First-principles data

| Compound | System | Theory | Remark | Result |
|---|---|---|---|---|
| V_O defect in the interface region of HfO2 on Si(001) | 6.5 Å into the amorphous HfO2 from interface 1, the upper (001) face of Si against HfO2 | DFT-r2SCAN | one site in one model; a lower structure may be missing; the same calculation in HSE06 missed its lab check | (+2/+1) charge transition level above the Si VBM 0.60 eV |
| H_i close to the Si(001)–SiO2 boundary | 1.2 Å into the Si from interface 1, bonded to 2 Si at charge +1, bonded to 1 Si at charge -1 | DFT-HSE06 | one site in one model; a metastable level; this method missed its lab check | (+1/0) charge transition level above the Si VBM 0.78 eV; E_CBM(Si) − ε(+1/0) 0.34 eV; +1/0 CTL referenced to the VBM of amorphous SiO2 4.38 eV; conduction band minimum of amorphous SiO2 minus the (+1/0) charge transition level 3.09 eV; (0/-1) charge transition level above the Si VBM 0.65 eV; E_CBM(Si) − ε(0/-1) 0.48 eV |
| O vacancy near the interface of HfO2/SiO2 on Si(001) (model 2) | 1.1 Å into the amorphous HfO2 from interface 3, the second interface of SiO2 with HfO2, at a site bonded to 2 Hf + 1 Si | HISS | one site in one model; includes a wider rearrangement of the stack; not converged with the cell's size; a lower structure may be missing; the same calculation in HSE06 missed its lab check | (+2/0) charge transition level above the Si VBM 0.85 eV |